Calculated properties

AcSnF7 (P21) by r²SCAN → computed least direct gap with spin-orbit coupling 6.20 eV
As2Se2Te (#166) by r2SCAN+rVV10 → computed least direct gap with spin-orbit coupling 0.30 eV